Simulation summary

Compound  Space group  Case  Theory  Remark  Result  experiment
GeH3Cl  Cmc2_1, #36  at a pressure of 3 GPa  mBEEF  -  calculated band-gap energy 5.4 eV  -
CaNi3ZnAl  P2/m  -  DFT (PBEsol)  -  E_form -0.4 eV per atom  -
enargite-type Cu3PS4  -  -  HSE06 hybrid DFT  -  calculated minimum direct band gap 2.401 eV  -
Zr2TaNbO8F2  P2, #3  +1.5% isotropic strain within the (001) plane  HSE06 hybrid DFT  without LO-TO splitting  highest-frequency Γ mode without LO–TO splitting 920 1/cm  -
zirconium nickel silicide (ZrNiSi2)  P4/nmm, #129  -  PET-OMat-S (machine-learned potential)  -  second-order elastic constant C44 117.8 GPa; ν (Hill average) 0.227; longitudinal wave speed c_L in a polycrystal 6.703 km/s; aggregate shear-wave velocity V_S 3.986 km/s; elastic Debye temperature θ_D 530.3 K  -
intermetallic Ti2MoGa  Fm-3m, #225  -  PET-OMAD-S (machine-learned potential)  -  longitudinal wave speed c_L in a polycrystal 5.546 km/s; aggregate shear-wave velocity V_S 2.600 km/s; elastic Debye temperature θ_D 352.0 K  -
scandium zinc nitride (Sc3ZnN)  P6_3/m, #176  -  r2SCAN meta-GGA  doubtful  ab-plane electron-phonon resistivity at room temperature 71.62 uOhm cm; phonon-limited resistivity along the c axis at room temperature 86.69 uOhm cm; λ 0.160; mean free path of electrons at room temperature 7.976 nm  -
YScIn2N4  P4mm  -  DFT (PBEsol)  doubtful  directional harmonic mean hole mass ⟨1/m_h*⟩⁻¹ 0.769 mₑ  -
copper palladium phosphide (CuPdP)  P4/nmm, #129  -  r2SCAN+rVV10  -  volume 13 Å³ per atom  -
tantalum vanadium nitride (TaV2N3)  P4/mmm, #123  lattice parameters set to TaNb2N3 values  PBEsol+DMFT  -  maximum dynamically screened moment of a d shell in the paramagnetic state 0.511 μB; max. d-shell μ_inst 1.829 μB; quasiparticle mass enhancement factor m*/m_b 1.488  -
gallium aluminum nitride (Ga2AlN3)  I-4m2, #119  -2.25% isotropic strain within the (110) plane  HSE06+BSE  -  index of refraction n at a wavelength of 589 nm accounting for electron-hole attraction 2.340  -
intermetallic Ta9Sn2Pb  C2/m, #12  -2.4% isotropic strain within the (100) plane  r2SCAN meta-GGA  -  wavenumber of the lowest-lying optical phonon at the Brillouin zone centre (negative if imaginary) 26.31 1/cm  -
Ba2Zn2SiGa  P-6m2, #187  -  DFT (PBEsol)  -  D(E) averaged from about 0.2 eV below to about 0.2 eV above E_F 0.570 states/eV per atom; modulus of rigidity (Hill average) 22.06 GPa; Hill-averaged Young's modulus 56.52 GPa; second-order elastic constant C11 77.12 GPa; second-order elastic constant C12 36.09 GPa; second-order elastic constant C13 24.08 GPa  -
In3GaSe2S2  Cm, #8  -  r2SCAN+D3(BJ)  -  lattice parameter a 11.26 Å; lattice parameter b 3.912 Å; unit-cell parameter c 9.576 Å; theoretical density 5.345 g/cc; nearest-neighbor distance averaged over all atoms 2.523 Å; lattice angle β of the conventional cell 110.3 °  -
intermetallic HfPd2Pt  P4/mmm, #123  -  PET-OMAD-S (machine-learned potential)  -  volume 16 Å³ per atom  -
vanadium iridium silicide (V2Ir3Si)  P4/mmm, #123  -  SevenNet-l3i5 (machine-learned potential)  -  modulus of rigidity (Hill average) 109.3 GPa; Hill-averaged Young's modulus 293.8 GPa; second-order elastic constant C11 463.1 GPa; second-order elastic constant C12 199.2 GPa; second-order elastic constant C13 252.4 GPa; second-order elastic constant C33 489.2 GPa  -
FeAsSe  P2_1/c, #14  -  HSE06 hybrid DFT  -  calculated band-gap energy 1.3 eV  band gap 0.6 eV (arsenopyrite type, ceramic, thermal gap, from resistivity at 600-900 K, resistivity vs temperature)
L12 TiPt3  -  [111] axis strained uniaxially by -2%  DFT (PBEsol)  -  wavenumber of the lowest-lying optical phonon at the Brillouin zone centre (negative if imaginary) 101.8 1/cm  -
titanium magnesium nitride (Ti3MgN2)  P6_3/mmc, #194  -  PET-MAD-S 1.6 (machine-learned potential)  -  E_form -1.4 eV per atom  -
zinc lanthanum nitride (ZnLa2N2)  I4/mmm, #139  -  rev-vdW-DF2  -  D(E) averaged from about 0.4 eV below to about 0.4 eV above E_F 0.348 states/eV per atom  -
hafnium vanadium tungsten silicide (HfVWSi6)  Fmm2, #42  -  r2SCAN-L  doubtful: it includes the strain energy of another functional's geometry  E_form -0.2 eV per atom  -
HfVSe2Te2  P-6m2  -  BEEF-vdW  -  wavenumber of the lowest-lying optical phonon at the Brillouin zone centre (negative if imaginary) 17.59 1/cm  -
Zn2GeSiN4  I-4, #82  -3% isotropic strain within the (001) plane  r2SCAN meta-GGA  -  calculated minimum direct band gap 3.263 eV  -
francium potassium lanthanum iodide (Fr2KLaI6)  Fm-3m, #225  -  PET-MAD-S 1.6 (machine-learned potential)  without LO-TO splitting  highest-frequency Γ mode without LO–TO splitting 137 1/cm  -